DFT results

Al(CH3CH(CH2)CH3)2Cl adsorbed on Al/Cu-terminated η2-CuAl(001) (axes b < c < a)
functional: r2SCAN+rVV10//rev-vdW-DF2
remark: the same calculation in rev-vdW-DF2 missed its lab check on binding energies
harmonic ΔG_ads at 200 °C, 10 Pa: -0.64 eV
harmonic ΔG_ads at 300 °C, 10 Pa: -0.34 eV
harmonic ΔG_ads at 400 °C, 10 Pa: -0.05 eV